First-principles data

When an Al–Si defect pair (Al<sub>Hf</sub>–Si<sub>Hf</sub>) in monoclinic hafnia is calculated with DFT-HSE06, the metastable transition level above valence band (-1/-2) is 5.43 eV and the metastable transition level below conduction band (-1/-2) is 0.26 eV.